DFT results

r2SCAN predicts that orthorhombic Au2BiK4P (space group Amm2) ([100] axis strained uniaxially by -2%) (remark: doubtful) has a hole mass (harmonic mean over directions) of 1.273 m_e. r2SCAN gives rhombohedral Pb6STe6Zn (space group R3m) a hole mass (harmonic mean over directions) of 0.627 m_e. WC predicts that cubic H6Mg2Ru (space group Fm-3m) (remark: doubtful) has a hole mass (harmonic mean over directions) of 7.744 m_e. TASK predicts that CaAl2Po4 (space group I422) has a hole mass (harmonic mean over directions) of 0.253 m_e.